Computed values

At the PBE level, a (100) film of TiSi (about 7 Å thick) shows a work function of 3.9 eV.
According to PBE, ordered Si1.5Ge1.5N4 (No. 5) (remark: doubtful: it includes the strain energy of another functional's geometry) has an energy of formation of -0.4 eV per atom.